Computed values

compound; system; theory; remark; E_ads − E_ads(clean surface), positive if weaker [eV]
NH3 adsorbed on Ru(10-15) precovered with 2.4 Me-amd per nm²; 1.69 nm² cell, Me-amd: N,N'-dimethylacetamidinate; r²SCAN+rVV10//rev-vdW-DF2; "the same calculation in rev-vdW-DF2 missed its lab check on clean surfaces; the clean surface's cell may differ in width"; 0.45
Al(CH3)3 on the (110) surface of molybdenum precovered with 4.5 N(CH3)2 species per nm²; 1.12 nm² cell; rev-vdW-DF2; "this method missed its lab check on clean surfaces; an adsorbed state may be short-lived; it binds differently on the clean surface"; 1.41